DFT results

[DFT (PBE)] scandium gallium indium nitride ScGaInN₃ in Pc, superlattice period 2 + 2 (remark: doubtful: the cell isn't fully relaxed): formation energy from the elements = -0.65 eV per atom
[r2SCAN meta-GGA] Ge₂SbScSe₅, 2D sheet (remark: doubtful: it includes the strain energy of another functional's geometry): formation energy from the elements = -0.65 eV per atom
[DFT-LDA] tin zirconium ruthenium oxide Sn₂ZrRuO₆ in R3m (remark: doubtful: it includes the strain energy of another functional's geometry): formation energy from the elements = -2.03 eV per atom
[DFT (PBEsol)] Pb₂Sn₂S₂TeSe in Pc, superlattice period 2 + 2: formation energy from the elements = -0.44 eV per atom
[SCAN] GaAlNAs in P3m1 (remark: doubtful: it includes the strain energy of another functional's geometry): formation energy from the elements = -0.32 eV per atom
[SCAN] tantalum niobium carbide TaNbC in P3m1: formation energy from the elements = -0.61 eV per atom
[DFT (PBEsol)] TaNbW2Ge2Si6 in Pc, 2 + 2 superlattice: formation energy from the elements = -0.41 eV per atom
[r2SCAN meta-GGA] intermetallic LaThZn₄ in Pmmm, superlattice period 1 + 1: formation energy from the elements = -0.33 eV per atom